Computed values

compound & space group & functional & remark & mixing enthalpy with respect to Cm HfSSe and Cm ZrSSe [meV per atom] \\
\hline
monoclinic Hf$_{2}$ZrS$_{3}$Se$_{3}$ & Cm & HSE06+D3 & - & -0.072 \\
monoclinic HfZr$_{2}$S$_{3}$Se$_{3}$ & Cm & MACE-MPA-0 (machine-learned potential) & doubtful: it includes the strain energy of another functional's geometry & -2.487 \\